First-principles data

r²SCAN+rVV10 run on fluorinated hexagonal wurtzite (P6_3mc) ZnO(10-10) with 11.9 F/nm², top Zn atom (originally bonded to 4 F and 1 O) carrying 1 I (the surface has 1 F fewer), periodic surface cell, 1.34 nm² in area (remark: the surface is metastable, as it has a lower form) finished: atomic charge of Zn from Bader analysis = 1.27 e, outward displacement of the Zn atom = 0.07 Å, shortest Zn–surface bond length = 1.95 Å, residual coordination number of the Zn atom to the surface = 3